Within LAK, ordered In0.5Al0.5N (P3m1, trigonal) is found to have a calculated E_g^dir of 1.702 eV. Measurements on In0.5Al0.5N (alloy, wurtzite, P63mc) find an optical gap of 2.56 eV (film, sputtered on sapphire, degenerate n-type 10^20-10^21 cm-3, Burstein-Moss shifted).
Within HSE, PbBe4SSe4 (I-4m2) (on the lattice of CdBe4SSe4) is found to have a calculated E_g^dir of 1.836 eV.
Within revPBE0+SOC, ordered LiGaSe0.5Te1.5 (C2, monoclinic) is found to have a calculated E_g^dir of 3.052 eV.
KZnP (P-6m2, hexagonal) was studied in MS1, where its calculated E_g^dir equals 1.372 eV.
Within DD-r2SCANH+SOC, ordered LiGaSe1.5Te0.5 (C2, monoclinic) (biaxially strained by -2% in the (010) plane) is found to have a calculated E_g^dir of 3.344 eV.
KNa2BN2 (I4/mmm, tetragonal) was studied in HSE, where its calculated E_g^dir equals 3.457 eV.
Within DD-RSH-CAM+SOC, delafossite YCuO2 (R-3m, rhombohedral) (+2% biaxial strain parallel to (11-20), zero out-of-plane strain) is found to have a calculated E_g^dir of 5.191 eV.
Within optB86b-vdW, HgB2C8As8 (P-3m1, trigonal) (remark: doubtful: the gap is so narrow that the bands may be crossed or inverted) is found to have a calculated E_g^dir of 0.372 eV.
YHOSe (P21/m) (-1.5% biaxial strain in the (001) plane) was studied in mBJ, where its calculated E_g^dir equals 3.602 eV.
Within HSE, In2Al5As4P3 (R3m, rhombohedral) is found to have a calculated E_g^dir of 1.933 eV.
Within HSE, CaSn2S3 (P-3m1, trigonal) is found to have a calculated E_g^dir of 0.892 eV.
ordered ZrSi0.5Ge0.5O4 (I-4m2, tetragonal) (biaxially strained by -1% in the (110) plane) was studied in r2SCANh, where its calculated E_g^dir equals 6.414 eV.